DFT results

- NiPdAl (P4/nmm, #129): r2SCAN meta-GGA plasma frequency 5.08 eV, rms Fermi velocity 5.36 ×10⁵ m/s, resistivity times mean free path 10.7 ×10⁻¹⁶ Ω m², lowest plasma frequency 4.73 eV, highest plasma frequency 5.24 eV, resistivity times mean free path along best axis 10.2 ×10⁻¹⁶ Ω m²
- MnTcO4Br (C2/m, #12): r²SCAN+U distance to the next valence band of its spin 0.02 eV